Within rev-vdW-DF2, AlCpI2 adsorbed on Al-terminated Al3Ta(110) is found to have a shortest Al-Ta distance (adsorbate Al, surface Ta) of 2.70 Å, a minimum Al-Al bond length between adsorbate and surface of 2.89 Å, a shortest I-Al distance (adsorbate I, surface Al) of 2.81 Å, an intramolecular Al–C bond length of the adsorbed species of 2.13 Å, a d_max(C-C) within the adsorbate of 1.45 Å and a length of the longest Al-I bond within the adsorbed species of 2.85 Å.